Relaxed structures from a DFT study of iPrOH adsorbed on amorphous HfO2 with 6.7 F per nm²

They can include metastable forms and reference structures, such as a clean host or a free molecule. Learned potentials proposed many of the starting structures, and made any amorphous part.

A slab (C3F8H14Hf28O56), relaxed in r2SCAN+rVV10 with the first 49 atoms held:
109
Lattice="11.0452 0 0 -0.3012 10.8186 0 0 0 34" pbc="T T F"
H 3.936 6.808 5
O 4.146 7.473 5.655
H 0.503 1.544 6.021
H 2.618 3.776 6.006
O 1.034 0.885 6.479
O 1.971 3.436 6.627
H 6.892 8.544 6.691
O 1.544 9.102 6.869
O 9.528 8.735 7.066
Hf 3.057 7.979 7.209
H 4.377 10.627 7.22
O 2.018 6.307 7.3
O 4.565 9.685 7.311
O 6.901 8.257 7.61
Hf -0.088 9.996 7.559
O 10.165 4.413 7.75
Hf 2.333 1.742 7.914
O 4.261 1.958 7.916
Hf 1.026 4.792 7.981
H 6.879 6.044 7.958
O 9.872 0.572 8.287
O 6.962 5.309 8.578
O 7.571 2.533 8.751
Hf 8.725 8.243 8.782
O 1.72 0.124 8.932
Hf 5.617 9.168 9.042
O 1.548 3.061 9.13
Hf 8.717 4.309 9.109
O 3.958 7.954 9.117
Hf 5.618 2.347 9.356
O 9.403 6.454 9.389
O 10.53 9.066 9.431
O 5.564 0.263 9.567
Hf 8.797 1.012 9.78
O 7.66 9.826 9.836
O 0.983 5.385 9.872
O 5.046 4.194 9.951
O 6.887 7.56 9.973
O 9.74 2.813 10.215
Hf 6.206 5.764 10.69
O 1.466 8.172 10.661
Hf 0.733 10.249 10.7
Hf -0.152 6.857 10.828
Hf 0.517 3.438 10.92
O 7.726 4.499 10.956
O 4.279 2.079 11.061
O 6.846 1.814 11.203
Hf 3.387 7.977 11.179
O 5.192 9.052 11.168
O 9.959 0.185 11.26
O 0.99 1.503 11.345
O 4.187 6.149 11.363
O 10.289 5.048 11.607
O 2.791 10.202 11.584
Hf 5.145 0.306 11.66
Hf 7.386 8.712 11.735
Hf 4.022 3.966 11.798
O 9.411 8.123 11.802
O 2.037 4.132 12.177
O 6.862 6.84 12.391
O 6.684 10.442 12.523
Hf 7.369 3.161 12.629
O 5.766 4.373 12.656
O 0.432 9.904 12.721
O 0.396 6.863 12.928
Hf 10.754 1.079 12.985
O -0.045 3.16 13.235
O 2.963 8.104 13.234
O 8.816 1.792 13.318
O 3.765 2.786 13.526
O 4.453 0.139 13.589
Hf 10.282 5.132 13.588
O 8.293 4.74 13.762
Hf 10.139 8.617 13.751
Hf 2.227 10.119 13.762
O 7.901 8.681 13.897
O 1.539 1.214 14.02
O 6.439 1.817 14.142
Hf 1.9 3.337 14.115
Hf 7.875 0.195 14.181
Hf 7.505 6.624 14.244
O 9.581 10.524 14.33
O 3.289 5.245 14.368
Hf 1.883 6.873 14.398
O 9.491 6.826 14.617
F 5.482 7.197 14.723
O 0.826 5.039 14.845
Hf 4.572 1.666 14.936
O 0.942 8.628 14.865
F 3.257 0.012 15.622
F 5.204 3.686 15.613
Hf 4.62 5.608 15.748
F 2.848 2.718 15.881
F 6.778 5.679 15.952
F 6.944 10.676 16.031
F 3.151 7.122 16.061
H 6.14 0.73 16.929
O 5.354 1.318 16.948
H 6.889 3.403 17.541
F 4.263 5.307 17.598
H 4.512 2.852 17.973
C 5.285 2.111 18.178
C 6.616 2.792 18.402
H 7.402 2.052 18.58
H 3.92 0.706 19.068
C 4.861 1.199 19.307
H 6.556 3.44 19.277
H 5.621 0.436 19.493
H 4.731 1.779 20.221

A slab (C3F8H14Hf28O56), relaxed in r2SCAN+rVV10 with the first 49 atoms held:
109
Lattice="11.0452 0 0 -0.3012 10.8186 0 0 0 34" pbc="T T F"
H 3.936 6.808 5
O 4.146 7.473 5.655
H 0.503 1.544 6.021
H 2.618 3.776 6.006
O 1.034 0.885 6.479
O 1.971 3.436 6.627
H 6.892 8.544 6.691
O 1.544 9.102 6.869
O 9.528 8.735 7.066
Hf 3.057 7.979 7.209
H 4.377 10.627 7.22
O 2.018 6.307 7.3
O 4.565 9.685 7.311
O 6.901 8.257 7.61
Hf -0.088 9.996 7.559
O 10.165 4.413 7.75
Hf 2.333 1.742 7.914
O 4.261 1.958 7.916
Hf 1.026 4.792 7.981
H 6.879 6.044 7.958
O 9.872 0.572 8.287
O 6.962 5.309 8.578
O 7.571 2.533 8.751
Hf 8.725 8.243 8.782
O 1.72 0.124 8.932
Hf 5.617 9.168 9.042
O 1.548 3.061 9.13
Hf 8.717 4.309 9.109
O 3.958 7.954 9.117
Hf 5.618 2.347 9.356
O 9.403 6.454 9.389
O 10.53 9.066 9.431
O 5.564 0.263 9.567
Hf 8.797 1.012 9.78
O 7.66 9.826 9.836
O 0.983 5.385 9.872
O 5.046 4.194 9.951
O 6.887 7.56 9.973
O 9.74 2.813 10.215
Hf 6.206 5.764 10.69
O 1.466 8.172 10.661
Hf 0.733 10.249 10.7
Hf -0.152 6.857 10.828
Hf 0.517 3.438 10.92
O 7.726 4.499 10.956
O 4.279 2.079 11.061
O 6.846 1.814 11.203
Hf 3.387 7.977 11.179
O 5.192 9.052 11.168
O 9.959 0.185 11.26
O 0.99 1.503 11.345
O 4.187 6.149 11.363
O 10.289 5.048 11.607
O 2.791 10.202 11.584
Hf 5.145 0.306 11.66
Hf 7.386 8.712 11.735
Hf 4.022 3.966 11.798
O 9.412 8.123 11.802
O 2.037 4.132 12.177
O 6.862 6.84 12.39
O 6.684 10.442 12.523
Hf 7.369 3.161 12.629
O 5.765 4.373 12.657
O 0.432 9.904 12.721
O 0.396 6.863 12.928
Hf 10.754 1.079 12.985
O -0.045 3.161 13.235
O 2.963 8.104 13.234
O 8.816 1.792 13.318
O 3.765 2.786 13.526
O 4.453 0.139 13.59
Hf 10.282 5.132 13.588
O 8.293 4.74 13.762
Hf 10.139 8.617 13.751
Hf 2.227 10.119 13.762
O 7.902 8.681 13.897
O 1.54 1.214 14.02
O 6.439 1.818 14.142
Hf 1.9 3.337 14.115
Hf 7.874 0.195 14.181
Hf 7.505 6.624 14.244
O 9.581 10.525 14.33
O 3.289 5.245 14.367
Hf 1.883 6.873 14.398
O 9.491 6.826 14.617
F 5.482 7.197 14.723
O 0.826 5.039 14.845
Hf 4.572 1.666 14.936
O 0.942 8.628 14.865
F 3.258 0.013 15.622
F 5.204 3.686 15.613
Hf 4.621 5.609 15.747
F 2.848 2.718 15.881
F 6.778 5.678 15.952
F 6.945 10.674 16.03
F 3.152 7.122 16.061
H 6.14 0.728 16.926
O 5.355 1.317 16.948
H 6.906 3.399 17.503
F 4.265 5.308 17.598
H 4.531 2.861 17.973
C 5.306 2.12 18.172
C 6.641 2.799 18.373
H 7.426 2.058 18.55
H 3.949 0.726 19.094
H 6.594 3.456 19.242
C 4.896 1.218 19.314
H 5.656 0.454 19.495
H 4.781 1.805 20.227

A slab (C3F8H14Hf28O56), relaxed in r2SCAN+rVV10 with the first 49 atoms held:
109
Lattice="11.0452 0 0 -0.3012 10.8186 0 0 0 34" pbc="T T F"
H 3.936 6.808 5
O 4.146 7.473 5.655
H 0.503 1.544 6.021
H 2.618 3.776 6.006
O 1.034 0.885 6.479
O 1.971 3.436 6.627
H 6.892 8.544 6.691
O 1.544 9.102 6.869
O 9.528 8.735 7.066
Hf 3.057 7.979 7.209
H 4.377 10.627 7.22
O 2.018 6.307 7.3
O 4.565 9.685 7.311
O 6.901 8.257 7.61
Hf -0.088 9.996 7.559
O 10.165 4.413 7.75
Hf 2.333 1.742 7.914
O 4.261 1.958 7.916
Hf 1.026 4.792 7.981
H 6.879 6.044 7.958
O 9.872 0.572 8.287
O 6.962 5.309 8.578
O 7.571 2.533 8.751
Hf 8.725 8.243 8.782
O 1.72 0.124 8.932
Hf 5.617 9.168 9.042
O 1.548 3.061 9.13
Hf 8.717 4.309 9.109
O 3.958 7.954 9.117
Hf 5.618 2.347 9.356
O 9.403 6.454 9.389
O 10.53 9.066 9.431
O 5.564 0.263 9.567
Hf 8.797 1.012 9.78
O 7.66 9.826 9.836
O 0.983 5.385 9.872
O 5.046 4.194 9.951
O 6.887 7.56 9.973
O 9.74 2.813 10.215
Hf 6.206 5.764 10.69
O 1.466 8.172 10.661
Hf 0.733 10.249 10.7
Hf -0.152 6.857 10.828
Hf 0.517 3.438 10.92
O 7.726 4.499 10.956
O 4.279 2.079 11.061
O 6.846 1.814 11.203
Hf 3.387 7.977 11.179
O 5.192 9.052 11.168
O 9.961 0.185 11.258
O 0.991 1.503 11.344
O 4.187 6.149 11.363
O 10.288 5.049 11.607
O 2.792 10.201 11.582
Hf 5.144 0.304 11.659
Hf 7.385 8.713 11.737
Hf 4.02 3.966 11.796
O 9.41 8.122 11.803
O 2.035 4.137 12.177
O 6.86 6.84 12.391
O 6.68 10.441 12.529
Hf 7.372 3.164 12.627
O 5.765 4.368 12.656
O 0.433 9.902 12.719
O 0.397 6.864 12.929
Hf 10.755 1.08 12.983
O -0.045 3.161 13.234
O 2.963 8.104 13.233
O 8.816 1.79 13.315
O 3.762 2.791 13.522
O 4.448 0.143 13.591
Hf 10.283 5.135 13.588
O 8.293 4.741 13.758
Hf 10.14 8.613 13.75
Hf 2.224 10.117 13.759
O 7.902 8.681 13.898
O 1.539 1.214 14.017
Hf 1.9 3.339 14.115
Hf 7.882 0.194 14.185
O 6.444 1.814 14.161
Hf 7.503 6.623 14.246
O 9.586 10.524 14.327
O 3.288 5.241 14.383
Hf 1.889 6.871 14.401
O 9.49 6.825 14.618
F 5.481 7.191 14.729
O 0.825 5.04 14.845
Hf 4.575 1.671 14.931
O 0.944 8.628 14.865
F 3.241 0.008 15.625
F 5.202 3.676 15.633
Hf 4.626 5.597 15.763
F 2.844 2.706 15.881
F 6.78 5.675 15.951
F 3.159 7.137 16.057
F 7.011 10.683 16.054
H 6.157 0.686 16.899
O 5.334 1.222 16.933
F 4.247 5.335 17.611
H 4.03 9.696 17.717
H 3.537 1.201 17.882
C 4.567 0.972 18.16
C 4.396 10.33 18.525
H 5.438 10.078 18.738
H 4.961 2.962 18.88
C 5.052 1.931 19.223
H 3.81 10.118 19.42
H 6.096 1.73 19.475
H 4.454 1.813 20.128

A slab (C3F8H14Hf28O56), relaxed in r2SCAN+rVV10 with the first 49 atoms held:
109
Lattice="11.0452 0 0 -0.3012 10.8186 0 0 0 34" pbc="T T F"
H 3.936 6.808 5
O 4.146 7.473 5.655
H 0.503 1.544 6.021
H 2.618 3.776 6.006
O 1.034 0.885 6.479
O 1.971 3.436 6.627
H 6.892 8.544 6.691
O 1.544 9.102 6.869
O 9.528 8.735 7.066
Hf 3.057 7.979 7.209
H 4.377 10.627 7.22
O 2.018 6.307 7.3
O 4.565 9.685 7.311
O 6.901 8.257 7.61
Hf -0.088 9.996 7.559
O 10.165 4.413 7.75
Hf 2.333 1.742 7.914
O 4.261 1.958 7.916
Hf 1.026 4.792 7.981
H 6.879 6.044 7.958
O 9.872 0.572 8.287
O 6.962 5.309 8.578
O 7.571 2.533 8.751
Hf 8.725 8.243 8.782
O 1.72 0.124 8.932
Hf 5.617 9.168 9.042
O 1.548 3.061 9.13
Hf 8.717 4.309 9.109
O 3.958 7.954 9.117
Hf 5.618 2.347 9.356
O 9.403 6.454 9.389
O 10.53 9.066 9.431
O 5.564 0.263 9.567
Hf 8.797 1.012 9.78
O 7.66 9.826 9.836
O 0.983 5.385 9.872
O 5.046 4.194 9.951
O 6.887 7.56 9.973
O 9.74 2.813 10.215
Hf 6.206 5.764 10.69
O 1.466 8.172 10.661
Hf 0.733 10.249 10.7
Hf -0.152 6.857 10.828
Hf 0.517 3.438 10.92
O 7.726 4.499 10.956
O 4.279 2.079 11.061
O 6.846 1.814 11.203
Hf 3.387 7.977 11.179
O 5.192 9.052 11.168
O 9.963 0.185 11.255
O 0.994 1.503 11.341
O 4.189 6.149 11.364
O 10.288 5.049 11.606
O 2.795 10.203 11.584
Hf 5.139 0.303 11.663
Hf 7.384 8.713 11.737
Hf 4.023 3.964 11.799
O 9.411 8.122 11.801
O 2.039 4.136 12.173
O 6.859 6.84 12.392
O 6.677 10.441 12.527
Hf 7.371 3.165 12.626
O 5.767 4.368 12.662
O 0.436 9.901 12.717
O 0.397 6.866 12.928
Hf 10.759 1.081 12.979
O -0.044 3.162 13.228
O 2.965 8.106 13.232
O 8.817 1.792 13.307
O 3.769 2.788 13.528
O 4.448 0.149 13.599
Hf 10.283 5.136 13.588
Hf 10.141 8.613 13.748
O 8.294 4.741 13.756
Hf 2.225 10.12 13.759
O 7.904 8.682 13.896
O 1.539 1.215 14.012
Hf 1.901 3.34 14.109
Hf 7.89 0.199 14.176
O 6.447 1.804 14.185
Hf 7.503 6.623 14.246
O 9.592 10.525 14.318
O 3.294 5.244 14.378
Hf 1.891 6.872 14.4
O 9.49 6.826 14.617
F 5.485 7.195 14.739
O 0.828 5.041 14.84
O 0.946 8.63 14.864
Hf 4.569 1.672 14.955
F 3.229 0.022 15.629
F 5.192 3.667 15.654
Hf 4.625 5.596 15.765
F 2.828 2.721 15.871
F 6.777 5.663 15.945
F 3.16 7.14 16.053
F 7.106 10.676 16.07
H 6.265 0.691 16.76
O 5.412 1.16 16.927
F 4.226 5.337 17.607
H 3.76 9.728 17.65
H 2.856 1.147 17.881
H 5.475 9.61 18.098
C 4.938 0.776 18.267
C 4.523 10.087 18.34
H 3.763 2.578 18.413
C 3.646 1.501 18.542
H 5.716 1.133 18.949
H 4.247 9.79 19.353
H 3.348 1.308 19.573
